crystal & functional & remark & k$_{AF}$ (T = 600 K) [W/m-K] \\
\hline
amorphous Hf53Lu47 oxide & r2SCAN+rVV10 & a learned potential made the glass; this method failed its lab check; its conductivities tend to be low & 0.886 \\